Calculated properties

r²SCAN predicts that the (110) surface of SrBrF5 (space group P-1) has a γ_surf of 0.24 J/m^2. r²SCAN gives a (110)-oriented surface of D022 Ni3Ta (no spin) a γ_surf of 2.95 J/m^2. r²SCAN gives a (01-2)-oriented surface of scandium zirconate (space group P-1, no. 2) a γ_surf of 1.18 J/m^2. r²SCAN predicts that a (100)-oriented surface of phosphorus oxynitride (space group Ima2, no. 46) has a γ_surf of 1.18 J/m^2. r²SCAN gives the (011) surface of VSi2 (space group Ccce) a γ_surf of 2.06 J/m^2. r²SCAN gives a (10-10)-oriented surface of GaN2Y3 (space group P6_3/mmc, no. 194) a γ_surf of 1.07 J/m^2. r²SCAN gives a (100)-oriented surface of N18Sc8Ti9Zn (space group C2/m, no. 12) a γ_surf of 1.35 J/m^2. r2SCAN+rVV10 gives a (101)-oriented surface of KLiPSbZn (space group P4/nmm, no. 129) a γ_surf of 0.48 J/m^2. r2SCAN+rVV10 predicts that a (130)-oriented surface of KMoO5Sb (space group P2_1/c, no. 14) (remark: perhaps lowered by a distortion) has a γ_surf of 0.45 J/m^2. r2SCAN+U predicts that a (100)-oriented surface of alpha-manganese selenide has a γ_surf of 0.38 J/m^2. r2SCAN+rVV10 predicts that the (104) surface of Sc2Cd2O (space group P4/nmm) has a γ_surf of 1.16 J/m^2. GGA-PBEsol predicts that the (120) surface of Pd4H3 (space group Cmmm) has a γ_surf of 1.23 J/m^2. r2SCAN+rVV10 gives a (130)-oriented surface of Cs4Se7Si4Te3 (space group Cc, no. 9) (remark: perhaps lowered by a distortion) a γ_surf of 0.23 J/m^2. r²SCAN predicts that a (10-11)-oriented surface of Ga2Li4Zn (space group R-3m, no. 166) has a γ_surf of 0.59 J/m^2. r²SCAN gives a (110)-oriented surface of cadmium diphosphide (space group Pna2_1, no. 33) a γ_surf of 0.61 J/m^2. r²SCAN gives a (100)-oriented surface of chalcopyrite-type LiN2P a γ_surf of 2.34 J/m^2. r2SCAN+rVV10 predicts that a (01-12)-oriented surface of NNaSn (space group R3m, no. 160) (remark: may be polar) has a γ_surf of 1.05 J/m^2. r²SCAN gives a (110)-oriented surface of O12PbW4 (space group Im-3m, no. 229) a γ_surf of 0.62 J/m^2. r²SCAN gives a (010)-oriented surface of BiO2SeY (space group Cmcm, no. 63) (remark: may be polar) a γ_surf of 1.84 J/m^2. r2SCAN+rVV10 predicts that a (13-41)-oriented surface of CsS6Sn4Tl3 (space group R3, no. 146) (remark: perhaps lowered by a distortion) has a γ_surf of 0.24 J/m^2. r²SCAN gives a (100)-oriented surface of Au2LuS4Sc (space group Pmc2_1, no. 26) a γ_surf of 0.64 J/m^2. r²SCAN predicts that the (101) surface of TaPt2 (space group Immm) has a γ_surf of 1.96 J/m^2. r2SCAN+rVV10 predicts that the (201) surface of SiPF7 (space group P213) has a γ_surf of 0.12 J/m^2. r²SCAN predicts that a (110)-oriented surface of NbRu2Ti (space group Pm-3m, no. 221) has a γ_surf of 2.26 J/m^2.